## Si0.5Ge0.5(100)-(2×1), one H on each dimer atom, with 6.5 H nm⁻² subsequently substituted by Cl, reaction H(surface) + 1/2 Cl2(g) → Cl(surface) + 1/2 H2(g), 1.23 nm^2 surface supercell
RPBE//r²SCAN+rVV10 results
remark: r2SCAN+rVV10 missed its lab check on metals; one random arrangement of the alloy
mean ΔE_rxn from zero up to this coverage: -1.41 eV

## reduced-density amorphous InGaZnO4 (ρ = 4.75 g cm⁻³), O atom (bonded to 2 Ga and 1 Zn; 2.50 Å from the defect) at interstitial H (charge -1; as a hydroxyl; nearest metals Zn at 2.5 Å, In at 2.8 Å, Ga at 2.9 Å, In at 2.9 Å and Ga at 3.5 Å)
r2SCAN results
remark: such values missed their lab check; a learned potential made the glass; it may ionize in a larger cell; metals trap two of the electrons, and in HSE06 such forms are almost never as stable as charge +1; includes a lasting rearrangement of the glass
¹⁷O quadrupole coupling C_Q (eQV_zz/h): 3.41 MHz
asymmetry parameter η of the electric field gradient tensor: 0.66